Simulation summary

formula & case & method & mean bond length from Cd to the ligand's ring N [Å] & mean bond length from Cd to water [Å] & number of hydrogen bonds donated to the outer waters & number of hydrogen bonds accepted from the outer waters \\
\hline
aqueous [Cd(C2H2N3)(H2O)5]⁺ & octahedral, singlet, ligand bound by 1 ring N; ligand, in any protonation state: 1,2,4-triazole & B3LYP-D4/C-PCM with 12 explicit outer waters & 2.229 & 2.395 & 9 & 6 \\